Calculated properties

We ran r2SCAN on YRhAuAg (Pmmm) (remark: doubtful) and found that its density of electronic states g(E) within roughly 0.4 eV on either side of the Fermi level is 0.208 states/eV per atom.

When Fe3Ir (R-3m) is calculated with OFR2, the density of electronic states g(E) within roughly 0.4 eV on either side of the Fermi level is 0.701 states/eV per atom, the spin polarization near the Fermi level is -9.35 % and the maximum spin magnetic moment on a single atom is 2.785 Bohr magnetons.

We ran MVS on Sb substituting for V in MoVSe2Te2 (P-6m2) (1 in 4) and found that its density of electronic states g(E) within roughly 0.4 eV on either side of the Fermi level is 0.337 states/eV per atom, its spin polarization near the Fermi level is 13.74 %, its total spin moment per cell is 3.57 Bohr magnetons and its maximum spin magnetic moment on a single atom is 1.286 Bohr magnetons.

We ran SOGGA11 on a Ru atom occupying an Ir lattice site in CaIr2RhAl4 (R-3m) (dopant: Ru, 25%) and found that its density of electronic states g(E) within roughly 0.4 eV on either side of the Fermi level is 0.263 states/eV per atom.

We ran optPBE-vdW on a neutral missing Zn atom in CaAg8Zn4 (C2/m) (26-site supercell) and found that its density of electronic states g(E) within roughly 0.4 eV on either side of the Fermi level is 0.328 states/eV per atom.

We ran HSE06 on a Ge atom occupying a Ga lattice site (4-fold site) in SrFeGa4 (Pmma) (1/16 substitution) and found that its density of electronic states g(E) within roughly 0.4 eV on either side of the Fermi level is 0.297 states/eV per atom, its spin polarization near the Fermi level is -13.36 % and its maximum spin magnetic moment on a single atom is 2.582 Bohr magnetons.

We ran PBEsol on V3Ir5 (Amm2) and found that its density of electronic states g(E) within roughly 0.4 eV on either side of the Fermi level is 0.845 states/eV per atom.

When Rb2WClI3Br2 (Cm) is calculated with optB88-vdW, the density of electronic states g(E) within roughly 0.4 eV on either side of the Fermi level is 0.831 states/eV per atom.

We ran r2SCAN on a neutral missing Ca atom in CaPt3P (C2/m) (30-site supercell) and found that its density of electronic states g(E) within roughly 0.4 eV on either side of the Fermi level is 0.374 states/eV per atom.

We ran LDA on a Fe atom occupying a Cu lattice site in MgAgCu (P4/nmm) (1/8 substitution) and found that its density of electronic states g(E) within roughly 0.4 eV on either side of the Fermi level is 0.387 states/eV per atom, its spin polarization near the Fermi level is -20.10 %, its total spin moment per cell is 2.269 Bohr magnetons and its maximum spin magnetic moment on a single atom is 2.285 Bohr magnetons.

When YPt6Ga (P4/mmm) is calculated with r2SCAN, the density of electronic states g(E) within roughly 0.4 eV on either side of the Fermi level is 0.576 states/eV per atom.

We ran mBEEF on WMo3C2 (P2) and found that its density of electronic states g(E) within roughly 0.4 eV on either side of the Fermi level is 0.530 states/eV per atom.

When a neutral missing Fe atom in YFe2BSi (I4mm) (25-site supercell) is calculated with PBEsol (remark: doubtful: it relaxed to a cell whose proportions differ from the given one's by over 8%), the density of electronic states g(E) within roughly 0.4 eV on either side of the Fermi level is 0.867 states/eV per atom, the spin polarization near the Fermi level is -16.84 %, the total spin moment per cell is 3.136 Bohr magnetons and the maximum spin magnetic moment on a single atom is 0.661 Bohr magnetons.

When Au substituting for Cu in Pt2CuAl (P4/mmm) (1 in 8) is calculated with HSE12s, the density of electronic states g(E) within roughly 0.4 eV on either side of the Fermi level is 0.179 states/eV per atom.

When Y21Se12Cl2 (P-1) (middle dopant pair) is calculated with HISS, the density of electronic states g(E) within roughly 0.4 eV on either side of the Fermi level is 0.561 states/eV per atom.

When MgRh4Al3 (P4/mmm) is calculated with r2SCAN, the density of electronic states g(E) within roughly 0.4 eV on either side of the Fermi level is 0.172 states/eV per atom.

When Hf3TiZr4O4 (P3m1) is calculated with PBEsol, the density of electronic states g(E) within roughly 0.4 eV on either side of the Fermi level is 0.373 states/eV per atom, the VRH shear modulus G is 97.66 GPa, the Young's modulus E in the Hill approximation is 248.2 GPa, the elastic stiffness coefficient c11 is 317.0 GPa, the elastic stiffness coefficient c12 is 95.57 GPa and the elastic stiffness coefficient c13 is 122.4 GPa.

When Nb substituting for Ti in ZrTiB4 (P6/mmm) (11.1% Nb) is calculated with r2SCAN, the density of electronic states g(E) within roughly 0.4 eV on either side of the Fermi level is 0.141 states/eV per atom.

We ran vdW-DF2 on Pt2AuCu5 (I4/mmm) and found that its density of electronic states g(E) within roughly 0.4 eV on either side of the Fermi level is 0.369 states/eV per atom.

When a neutral missing Zn atom in Y3Zn2Ga (P-3m1) (36-site supercell) is calculated with PBEsol, the density of electronic states g(E) within roughly 0.4 eV on either side of the Fermi level is 0.826 states/eV per atom.

We ran r2SCAN+D3(BJ)-ATM on Ba4Pd4Li3AgZn4 (R3m) and found that its density of electronic states g(E) within roughly 0.4 eV on either side of the Fermi level is 0.492 states/eV per atom and its ΔH_mix relative to BaPdAgZn (R3m) and BaPdLiZn (R3m) is -4.377 meV per atom.

We ran PBEsol on a neutral missing Sn atom (10-fold site) in ZrTi6Sn4 (R-3m) (33-site supercell) and found that its density of electronic states g(E) within roughly 0.4 eV on either side of the Fermi level is 1.093 states/eV per atom.

We ran PBEsol on Zn substituting for Ir (site 2 of 3) in Ir3Co4Pt (P4mm) (16.7% Zn) and found that its density of electronic states g(E) within roughly 0.4 eV on either side of the Fermi level is 1.243 states/eV per atom, its spin polarization near the Fermi level is -24.98 %, its total spin moment per cell is 11.82 Bohr magnetons and its maximum spin magnetic moment on a single atom is 1.746 Bohr magnetons.

When V3Co (Pm-3n) is calculated with TM, the density of electronic states g(E) within roughly 0.4 eV on either side of the Fermi level is 1.010 states/eV per atom.

We ran HSE06 on Ag4ZnCdAl2Te8 (C2) and found that its density of electronic states g(E) within roughly 0.4 eV on either side of the Fermi level is 0.475 states/eV per atom.

We ran HSE06 on IrCo7 (Fm-3m) and found that its density of electronic states g(E) within roughly 0.4 eV on either side of the Fermi level is 0.244 states/eV per atom, its spin polarization near the Fermi level is -37.59 % and its maximum spin magnetic moment on a single atom is 2.121 Bohr magnetons.

We ran PBEsol on neutral Ir on the Ta site in Ta2Ir2Au (P4/mbm) (30-site supercell) and found that its density of electronic states g(E) within roughly 0.4 eV on either side of the Fermi level is 0.570 states/eV per atom.

When ScCu5 (P6/mmm) is calculated with LDA, the density of electronic states g(E) within roughly 0.4 eV on either side of the Fermi level is 0.582 states/eV per atom.

We ran AM05 on a neutral Ni vacancy (11-fold site) in Ni5As2 (C2/c) (28-atom cell) and found that its density of electronic states g(E) within roughly 0.4 eV on either side of the Fermi level is 0.668 states/eV per atom.

When a neutral H interstitial in LaZrCo10 (Pmmm) (24-atom cell) is calculated with PBEsol, the density of electronic states g(E) within roughly 0.4 eV on either side of the Fermi level is 1.370 states/eV per atom, the spin polarization near the Fermi level is -60.24 %, the total spin moment per cell is 25.77 Bohr magnetons and the maximum spin magnetic moment on a single atom is 1.535 Bohr magnetons.

When Ga substituting for Fe (site 4 of 4) in Fe13Ge3 (Pm-3m) (1 in 26) is calculated with r2SCAN, the density of electronic states g(E) within roughly 0.4 eV on either side of the Fermi level is 0.590 states/eV per atom, the spin polarization near the Fermi level is -39.52 % and the maximum spin magnetic moment on a single atom is 2.903 Bohr magnetons.

When neutral Co on the Ga site in Y2Co2Ga (P4/mbm) (30-site supercell) is calculated with PBEsol (remark: doubtful: it relaxed to a cell whose proportions differ from the given one's by over 8%), the density of electronic states g(E) within roughly 0.4 eV on either side of the Fermi level is 0.958 states/eV per atom, the spin polarization near the Fermi level is -15.37 %, the total spin moment per cell is 6.341 Bohr magnetons and the maximum spin magnetic moment on a single atom is 1.568 Bohr magnetons.